Simulation summary

- Mg4Se3Te in Cm, No. 8: HSE06 average bond length from Mg to its 4 closest atoms 2.635 angstrom
- Mg2CdSe3 in Cmc21, No. 36: r2SCAN average bond length from Mg to its 4 closest atoms 2.573 angstrom
- MgCd3As8 in C222, No. 21: r2SCAN average bond length from Mg to its 4 closest atoms 2.683 angstrom
- MgCdHgSeTe2 in P1: HSE06 average bond length from Mg to its 4 closest atoms 2.708 angstrom
- Mg2HgZnSeTe3 in Cm: r2SCAN average bond length from Mg to its 4 closest atoms 2.740 angstrom, average bond length from Hg to its 4 closest atoms 2.800 angstrom
- MgHg2ZnSeTe3 in Cm: r2SCAN average bond length from Mg to its 4 closest atoms 2.718 angstrom, average bond length from Hg to its 4 closest atoms 2.806 angstrom
- Mg2ZnIn2Se6 in P1, No. 1: PBEsol average bond length from Mg to its 4 closest atoms 2.574 angstrom
- MgBePN3 in Cm, No. 8: r2SCAN average bond length from Mg to its 4 closest atoms 2.003 angstrom, average bond length from Be to its 4 closest atoms 1.872 angstrom
- Ca4MgZnP2As2 in Cm, No. 8: r2SCAN average bond length from Mg to its 4 closest atoms 2.611 angstrom, average bond length from Zn to its 4 closest atoms 2.562 angstrom
- CaMgRh2N2 in Fmmm, No. 69: r2SCAN average bond length from Mg to its 4 closest atoms 2.355 angstrom
- Cd2Mg3ZnTe6 in P1, No. 1: r2SCAN average bond length from Mg to its 4 closest atoms 2.792 angstrom
- Mg4CdZnO6 in Pm, No. 6: HSE06 average bond length from Mg to its 4 closest atoms 1.977 angstrom, average bond length from Cd to its 4 closest atoms 2.159 angstrom